DFT results

Crystal, Space group, Case, Method, Result
GaMg₂AgS₄, "I4̄2m, No. 121", -, phonons at Γ and the response to a field (r²SCAN), static relative permittivity supplied to AMSET 7.3; effective polar optical phonon energy ħω_po 45 meV
BiAsSe₃, "Pnma, No. 62", -, HSE06+D3, calculated bandgap 1.06 eV
Ba2NiRuO6, P-3m1, -, r²SCAN, shear modulus G 64 GPa; Young's modulus 166 GPa
Cu₂Gd₂As₃O, "P4/nmm, No. 129", (001) face, r²SCAN, vacuum work function 5.05 eV